DFT results

1. InAl₂GaO₆ in R3, no. 146: GGA-PBEsol enthalpy of formation -2.4 eV/atom
2. CdI2-type SnSe₂: LDA (remark: doubtful: it includes the strain energy of another functional's geometry) enthalpy of formation -0.3 eV/atom; vs experiment: formation enthalpy = -125 kJ/mol (298 K)
3. In₂Ga₂AlAs₅ in R3m, no. 160: GGA-PBE enthalpy of formation -0.3 eV/atom
4. WMoN in P2/m, no. 10: GGA-PBEsol (remark: doubtful: it includes the strain energy of another functional's geometry) enthalpy of formation -0.3 eV/atom